Calculated properties

r2SCAN gives Am<sub>6</sub>HfO<sub>12</sub> in R-3 a nearest neighbours (Hf–O) of 2.10 Å and a nearest neighbours (Am–O) of 2.24 Å.

r2SCAN+rVV10 predicts that C<sub>6</sub>H<sub>7</sub>NO<sub>6</sub>S<sub>2</sub> in P-1 has a field gradient Vzz (N) of -10.9 ×10²¹ V/m², a field gradient's asymmetry (N) of 0.54, a quadrupole coupling size (N) of 5.37 MHz and a highest NQR line (N) of 4.75 MHz.

r2SCAN gives Tl<sub>2</sub>UV<sub>2</sub>S<sub>6</sub> in C2/m an electron mass (along b) of 1.9 m_e, an electron mass (along [101]) of 2.2 m_e and an electron mass (at 13° from [10−1]) of 12 m_e.

HSE06 gives Y2MoO3(SeO3)3 in P-1 a calculated band gap of 4.18 eV.

r2SCAN+rVV10 gives RbNaSiS<sub>3</sub> in P-1 a nearest neighbours (Si–S) of 2.07 Å, a nearest neighbours (Na–S) of 2.82 Å and a nearest neighbours (Rb–S) of 3.28 Å.

r2SCAN predicts that Y<sub>12</sub>Ni<sub>6</sub>Sn in Im-3 has an electrons per atom (filled shells, Y 4d) of 2.1, a band centre from the Fermi level (filled shells, Y 4d) of -1.58 eV, an electrons per atom (filled shells, Ni 3d) of 8.9, a band centre from the Fermi level (filled shells, Ni 3d) of -2.04 eV, an electrons per atom (filled shells, Sn 5s) of 1.4 and a band centre from the Fermi level (filled shells, Sn 5s) of -7.52 eV.

r2SCAN+rVV10 gives Y<sub>6</sub>SiP<sub>2</sub>Te<sub>3</sub> in C2/m an energy of formation of -1.66 eV per atom.

r2SCAN predicts that CaLaMg<sub>2</sub>Ni in P4/mmm has a resistivity times mean free path along worst axis of 29.8 ×10⁻¹⁶ Ω m².

r2SCAN+U gives Mg<sub>2</sub>TiO<sub>2</sub>(BO<sub>3</sub>) in Pbam a nearest neighbours (B–O) of 1.38 Å, a nearest neighbours (Mg–O) of 1.98 Å and a nearest neighbours (Ti–O) of 1.98 Å.

r2SCAN+rVV10 predicts that Ga<sub>3</sub>PTe<sub>3</sub> in Cm has a field gradient Vzz (P) of -0.99 ×10²¹ V/m² and a field gradient's asymmetry (P) of 0.36.

r2SCAN+rVV10 gives C<sub>5</sub>H<sub>9</sub>GdN<sub>2</sub>O<sub>8</sub> in C222<sub>1</sub> an electrons per atom (filled shells, Gd 4f) of 7.1, a band centre from the valence band top (filled shells, Gd 4f) of -1.93 eV, an electrons per atom (filled shells, C 2p) of 2.0, a band centre from the valence band top (filled shells, C 2p) of -5.51 eV, an electrons per atom (filled shells, O 2p) of 4.7 and a band centre from the valence band top (filled shells, O 2p) of -2.55 eV.

r2SCAN+rVV10 gives Rb<sub>2</sub>PbSeS in P2<sub>1</sub>/m a mean Bader charge (Rb) of 0.80 e, a mean Bader charge (Pb) of 0.70 e, a mean Bader charge (Se) of -1.10 e and a mean Bader charge (S) of -1.20 e.

r2SCAN+rVV10 shifted to the HSE06 gap gives Th(SO4)(TeO3) in P21/c an onset of direct absorption at 1 per μm of 5.91 eV, a calculated onset above band gap of 0.01 eV, an onset of direct absorption at 10 per μm of 5.96 eV, a direct absorption at 589 nm of 0.00 per μm and an efficiency of an ideal solar cell 0.5 μm thick by direct absorption of 0.0 %.

r2SCAN gives Y<sub>2</sub>PdAl<sub>3</sub> in P6<sub>3</sub>/mmc a plasma frequency of 3.59 eV, a rms Fermi velocity of 3.80 ×10⁵ m/s, a resistivity times mean free path of 15.4 ×10⁻¹⁶ Ω m², a lowest plasma frequency of 3.34 eV, a highest plasma frequency of 4.05 eV and a resistivity times mean free path along best axis of 12.0 ×10⁻¹⁶ Ω m².

r2SCAN gives Heusler Ru2MnGa in Fm-3m a mean Bader basin volume (Ru) of 16.1 Å³, a mean Bader basin volume (Mn) of 9.8 Å³ and a mean Bader basin volume (Ga) of 11.0 Å³.

r2SCAN predicts that Sc<sub>4</sub>CoNi<sub>3</sub> in P4/mmm has a field gradient Vzz (Co) of 1.79 ×10²¹ V/m², a field gradient's asymmetry (Co) of 0.00, a quadrupole coupling size (Co) of 18.2 MHz and a highest NQR line (Co) of 3.90 MHz.

r2SCAN predicts that TiNi2Al3 in P4/mmm has a states at the Fermi level per eV per atom of its element (Ti 3d) of 0.98, a states at the Fermi level per eV per atom of its element (Ni 3d) of 0.46 and a states at the Fermi level per eV per atom of its element (Al 3p) of 0.22.

r2SCAN gives CoNi<sub>6</sub>Al in P4/mmm a nearest neighbours (Co–Ni) of 2.47 Å, a nearest neighbours (Ni–Al) of 2.47 Å and a nearest neighbours (Ni–Ni) of 2.47 Å.

r2SCAN predicts that Ca<sub>3</sub>MgAu<sub>3</sub> in Cmcm has a daylight through a 10 nm film of 41 %, a width of hyperbolic range of 0.00 eV and a mean interband ε2 from 800 to 2500 nm of 39.

r2SCAN+rVV10 predicts that GeTeSe in P2<sub>1</sub>/m has a shear modulus of 20.1 GPa, a Young's modulus of 48.1 GPa, a Poisson ratio of 0.19, a density of 5.74 g/cm³, a hydrostatic bulk modulus of 23.2 GPa and a universal anisotropy index of 3.1. Measurements on GeTeSe (β) find a density of 5.2 g/cm³ (phase obtained by shock compression).

r2SCAN+U predicts that LiNbO3-type LiUO<sub>3</sub> has a mean electron mass of 3.50 electron masses.

r2SCAN+rVV10 gives C20H18F4N2NiO6 in P-1 an electron mass (at 18° from [011]) of 3.4 m_e, an electron mass (at 22° from [101]) of 5.3 m_e and an electron mass (at 13° from [11−1]) of 6.9 m_e.

r2SCAN gives Y<sub>2</sub>Pt<sub>3</sub>CuGe<sub>4</sub> in P-4m2 an electrons per atom (filled shells, Ge 4s) of 1.4, a band centre from the Fermi level (filled shells, Ge 4s) of -9.34 eV, an electrons per atom (filled shells, Ge 4p) of 3.0 and a band centre from the Fermi level (filled shells, Ge 4p) of -3.93 eV.

r2SCAN+rVV10 shifted to the HSE06 gap gives RbAuPo<sub>2</sub> in P4/mbm a refractive index at 589 nm (across c) of 4.36 and a refractive index at 589 nm (along c) of 2.33.

r2SCAN gives Rb4AcPa3O12 in Im-3m a reflectance (450 nm) of 7 %, a reflectance (550 nm) of 4 %, a reflectance (633 nm) of 3 % and a reflectance (650 nm) of 4 %.

HSE06 predicts that Ca<sub>3</sub>ScTa<sub>3</sub>N<sub>8</sub> in R-3m has a calculated band gap of 0.67 eV.

r2SCAN predicts that Th7Co3 in P63mc has an absorption of a small sphere in water (400 to 700 nm) of 11 μm²/μm³ and an absorption of a small sphere in water (700 to 1350 nm) of 2.6 μm²/μm³.

r2SCAN predicts that Sc<sub>2</sub>Pd<sub>2</sub>Si<sub>3</sub> in Cmcm has a unscreened plasma energy of free electrons of 2.63 eV, a least unscreened plasma energy over polarisations of 2.03 eV, a lowest plasmon of 17.61 eV, a sunlight absorbed by an opaque piece of 48 %, a daylight through a 10 nm film of 24 % and a width of hyperbolic range of 0.00 eV.

r2SCAN gives ordered PbZr<sub>0.5</sub>Ti<sub>0.5</sub>O<sub>3</sub> in Cm a hydrostatic bulk modulus of 112 GPa. As measured, PbZr0.5Ti0.5O3 (alloy) has a bulk modulus of 76 GPa (ceramic, sample possibly porous).

r2SCAN gives TiTaPd in P4/nmm a field gradient Vzz (Ti) of 0.27 ×10²¹ V/m², a field gradient's asymmetry (Ti) of 0.00, a quadrupole coupling size (Ti) of 1.62 MHz, a highest NQR line (Ti) of 0.346 MHz, a field gradient Vzz (Ta) of -6.19 ×10²¹ V/m² and a field gradient's asymmetry (Ta) of 0.00.

r2SCAN predicts that Rh<sub>6</sub>Zn<sub>5</sub>Ge in Cmmm has a nearest neighbours (Rh–Ge) of 2.54 Å and a nearest neighbours (Rh–Zn) of 2.55 Å.

r2SCAN gives ZrZn<sub>2</sub>Ga<sub>3</sub> in Cmmm (remark: metallic, and in good metals electrons carry most of the heat) a bulk over shear modulus of 1.83, a longitudinal sound speed of 4.88 km/s, a transverse sound speed of 2.74 km/s, a mean sound speed of 3.05 km/s, a Debye temperature of 359 K and a minimum lattice thermal conductivity of 0.90 W/(m K).